DFT results

[PBEsol+D3] Mg2Cd2HgSe5 [Imm2]: electron effective mass = 0.11 m_e
[r2SCAN meta-GGA] Ge5STe4 [C2/m] (remark: doubtful: the gap is so narrow that the bands may be inverted): electron effective mass = 0.03 m_e
[optB86b-vdW] monoclinic K2CaHfS4 [P2/m]: electron effective mass = 0.56 m_e
[r2SCAN+rVV10] Cu2MgSiS4 [Pc]: electron effective mass = 0.26 m_e
[N12] AlRhF6 [R-3] (remark: doubtful): electron effective mass = 5.34 m_e
[r2SCAN+D3(BJ)] rhombohedral Sb2S2Te [R-3m]: electron effective mass = 0.15 m_e
[DFT (PBEsol)] orthorhombic SrCuYS3 [Cmcm]: electron effective mass = 0.69 m_e
[mBEEF] tetragonal NaCuC2 [P4/mmm]: electron effective mass = 0.39 m_e
[DFT (PBEsol)] rhombohedral Ag3AuSe2 [R32]: electron effective mass = 0.34 m_e
[HLE16] triclinic Ga2Si2S3O3 [P1]: electron effective mass = 0.86 m_e
[rVV10] monoclinic Zr2TiS3H3I3 [Cm]: electron effective mass = 1.22 m_e
[MS1] tetragonal RbKLi2Se2 [P4mm]: electron effective mass = 0.31 m_e
[r2SCAN meta-GGA] rhombohedral Mg2Sc3AlO8 [R-3m]: electron effective mass = 1.05 m_e
[HSE06 hybrid DFT] trigonal CaCu2Se2 [P-3m1]: electron effective mass = 0.16 m_e
[r2SCAN meta-GGA] rhombohedral PbSb2SnO6 [R3]: electron effective mass = 0.44 m_e
[DFT-LDA] monoclinic Rb2BiSbO4 [C2]: electron effective mass = 0.79 m_e